{"formula": "Ba3SnS4", "sg": "Pm-3m", "xc": "r2SCAN shifted to the HSE06 gap + SOC", "long-wavelength limit of the optical refractive index n∞": 2.74, "high-frequency dielectric constant ε∞": 7.52, "real part of the complex refractive index at 589 nm": 3.33, "direct absorption onset at α = 1 μm⁻¹ [eV]": 1.26, "theoretical E_onset − Eg [eV]": 0.18, "direct absorption onset at α = 10 μm⁻¹ [eV]": 1.93}
{"formula": "TlAgPb2Cl6", "sg": "R3", "xc": "r2SCAN+rVV10 shifted to the HSE06 gap", "long-wavelength limit of the optical refractive index n∞": 2.02, "high-frequency dielectric constant ε∞": 4.09, "real part of the complex refractive index at 589 nm": 2.10, "long-wavelength birefringence": 0.039, "birefringence Δn at 589 nm": 0.044, "νd": 19}
{"formula": "Sr3TeO4Br2", "sg": "Amm2", "xc": "r2SCAN shifted to the HSE06 gap", "long-wavelength limit of the optical refractive index n∞": 1.85, "high-frequency dielectric constant ε∞": 3.42, "real part of the complex refractive index at 589 nm": 1.88, "long-wavelength birefringence": 0.099, "birefringence Δn at 589 nm": 0.107, "νd": 35}
{"formula": "Rb2PaU2S6", "sg": "C2/m", "xc": "r2SCAN+rVV10 shifted to the HSE06 gap", "long-wavelength limit of the optical refractive index n∞": 3.00, "high-frequency dielectric constant ε∞": 8.98, "real part of the complex refractive index at 589 nm": 1.96, "long-wavelength birefringence": 1.211, "birefringence Δn at 589 nm": 0.386, "direct absorption onset at α = 1 μm⁻¹ [eV]": 0.88}
{"formula": "MgGaTiO4", "sg": "P4122", "xc": "r2SCAN+U shifted to the HSE06 gap", "long-wavelength limit of the optical refractive index n∞": 1.95, "high-frequency dielectric constant ε∞": 3.79, "real part of the complex refractive index at 589 nm": 2.00, "long-wavelength birefringence": 0.004, "birefringence Δn at 589 nm": 0.000, "direct absorption onset at α = 1 μm⁻¹ [eV]": 2.71}
{"formula": "PuFeRa2O6", "sg": "Fm-3m", "xc": "r2SCAN+U shifted to the HSE06 gap", "long-wavelength limit of the optical refractive index n∞": 2.19, "high-frequency dielectric constant ε∞": 4.82, "real part of the complex refractive index at 589 nm": 2.27, "νd": 18, "direct absorption onset at α = 1 μm⁻¹ [eV]": 2.86, "theoretical E_onset − Eg [eV]": 0.16}
{"formula": "Ag2MgSiTe4", "sg": "I-42m", "xc": "r2SCAN+rVV10 shifted to the HSE06 gap", "long-wavelength limit of the optical refractive index n∞": 2.79, "high-frequency dielectric constant ε∞": 7.76, "real part of the complex refractive index at 589 nm": 3.23, "long-wavelength birefringence": 0.121, "birefringence Δn at 589 nm": 0.342, "direct absorption onset at α = 1 μm⁻¹ [eV]": 1.51}
{"formula": "Rb2SiCl5F", "sg": "I4mm", "xc": "r2SCAN+rVV10 shifted to the HSE06 gap", "long-wavelength limit of the optical refractive index n∞": 1.66, "high-frequency dielectric constant ε∞": 2.77, "real part of the complex refractive index at 589 nm": 1.68, "long-wavelength birefringence": 0.026, "birefringence Δn at 589 nm": 0.027, "νd": 53}
{"formula": "Os3CaBa2O12", "sg": "C2", "xc": "r2SCAN shifted to the HSE06 gap", "long-wavelength limit of the optical refractive index n∞": 2.78, "high-frequency dielectric constant ε∞": 7.73, "real part of the complex refractive index at 589 nm": 2.31, "long-wavelength birefringence": 0.345, "birefringence Δn at 589 nm": 0.490, "direct absorption onset at α = 1 μm⁻¹ [eV]": 1.45}
{"formula": "FeBiSrRaO6", "sg": "F-43m", "xc": "r2SCAN+U shifted to the HSE06 gap", "long-wavelength limit of the optical refractive index n∞": 2.38, "high-frequency dielectric constant ε∞": 5.67, "real part of the complex refractive index at 589 nm": 2.76, "direct absorption onset at α = 1 μm⁻¹ [eV]": 2.13, "theoretical E_onset − Eg [eV]": 0.98, "direct absorption onset at α = 10 μm⁻¹ [eV]": 2.55}
{"formula": "HfThN2Te", "sg": "P21/m", "xc": "r2SCAN shifted to the HSE06 gap", "long-wavelength limit of the optical refractive index n∞": 2.78, "high-frequency dielectric constant ε∞": 7.72, "real part of the complex refractive index at 589 nm": 3.03, "long-wavelength birefringence": 0.180, "birefringence Δn at 589 nm": 0.250, "direct absorption onset at α = 1 μm⁻¹ [eV]": 2.78}
{"formula": "VScCl6", "sg": "C2/c", "xc": "r2SCAN+U+rVV10 shifted to the HSE06 gap", "long-wavelength limit of the optical refractive index n∞": 1.88, "high-frequency dielectric constant ε∞": 3.53, "real part of the complex refractive index at 589 nm": 1.93, "long-wavelength birefringence": 0.050, "birefringence Δn at 589 nm": 0.058, "νd": 24}